Computed values

a Ge dangling bond (backed by three Ge) near the interface of HfO2 on Ge(001), 0.4 Å into the Ge from interface 1, the upper (001) face of Ge against HfO2 / HSE06 (remark: one site in one model; this method missed its lab check) / a_iso (73Ge, atom with the most spin, q = 0): -241.5 MHz
substitutional germanium (Ge_Zn) with additional hydrogen near the a-Al2O3/a-InGaZn4O7 heterointerface, 2.3 Å deep in a-InGaZn4O7, measured from interface 1 / HSE06 (remark: one site in one model; this method missed its lab check) / a_iso (73Ge, atom with the most spin, q = +2): -658.8 MHz
a Si vacancy near the interface of pseudomorphic Si0.5Ge0.5 on Si(001), 0.7 Å into the Si0.5Ge0.5 from interface 1, at a site bonded to 2 Ge + 2 Si / HSE06 (remark: one site in one model; this method missed its lab check) / a_iso (73Ge, atom with the most spin, q = -1): -189.3 MHz
a Ge dangling bond (backed by three Ge) near the interface of GeO2 on Ge(001), 1.5 Å into the Ge from interface 2 / HSE06 (remark: one site in one model; this method missed its lab check) / a_iso (73Ge, atom with the most spin, q = 0): -154.5 MHz